H interstitial near the polar-face interfaces of SiO₂ on 4H-SiC, model 3, 2.3 Å into the 4H-SiC from interface 2, the C face, (000-1), of 4H-SiC against SiO2, bonded to 1 C at charge +1, bonded to 3 Si at charge -1
functional: HSE06
remark: one site in one model; this method missed its lab check
one third of the trace of the 29Si hyperfine tensor A, atom with the most spin, charge state 0: -443.1 MHz

regular Si-Si bond with an added F atom near the SiO₂/relaxed Si₀.₂₅Ge₀.₇₅(001) interface, 0.7 Å into the Si0.25Ge0.75 from interface 2
functional: HSE06
remark: one site in one model; this method missed its lab check
one third of the trace of the 29Si hyperfine tensor A, atom with the most spin, charge state 0: -452.1 MHz

SiO2 on Si(001) (model 3), Si dangling bond (backed by three Si, a centre of the Pb family) with added OH near the interface, 0.9 Å into the Si from interface 1
functional: HSE06
remark: one site in one model; the passivant also bonds to other atoms; its rebonding leaves an atom further out short of a bond; its depth differs with its charge; this method missed its lab check
one third of the trace of the 29Si hyperfine tensor A, atom with the most spin, charge state +1: -300.5 MHz

a Si vacancy with added 3 H near the interface of pseudomorphic Si0.5Ge0.5 on Si(001), 3.4 Å into the Si from interface 1
functional: HSE06
remark: one site in one model; this method missed its lab check
one third of the trace of the 29Si hyperfine tensor A, atom with the most spin, charge state 0: -280.6 MHz